DFT results

According to LDA (VWN), Hf2ZrMoC4 [C2/m] has a calculated band gap of 0.0 eV. At the DFT-PBEsol level, In4AlBAs6 [P3m1] shows a calculated band gap of 0.0 eV.